Within rev-vdW-DF2, GeSi7C4 (P3m1) is found to have an electronic DOS in a window of about ±0.4 eV centered on the Fermi energy of 0.192 states/eV per atom.
Cu substituting for Li in LiFeP (P4/nmm) (12.5% Cu) was studied in vdW-DF-cx, where its electronic DOS in a window of about ±0.4 eV centered on the Fermi energy equals 0.589 states/eV per atom.